Computed values

Crystal; Symmetry; Functional; D(EF) [per eV per atom]
hexagonal DyPdIn; P-62m, No. 189; r2SCAN; 0.79